Computed values

## cluster of 4 Nb atoms on adsorbate-free Si(100) in the p(2×2) buckled-dimer reconstruction, best structure from the search, no reaction with the substrate
PBEsol results
remark: the same calculation in r2SCAN+rVV10 missed its lab check; an atom lies within the surface; may include a change of the surface itself; the program warned about an electronic state; a cluster fell apart in this method; the flat form isn't level
mean adsorption energy per atom relative to free atoms (positive = exothermic): 7.10 eV